{"compound": "PtS4Sn", "space_group": "P2/m", "method": "PBEsol", "hole effective mass (harmonic mean over directions) [m_0]": 0.446}
{"compound": "w-aluminum nitride", "system": "ε_biax = -2.4% in the (0001) plane, all other strains zero", "method": "LDA", "mean nearest-neighbor separation [angstrom]": 1.847, "min. Al–1NN distance [angstrom]": 1.847, "longest Al bond length in the first coordination shell [angstrom]": 1.868}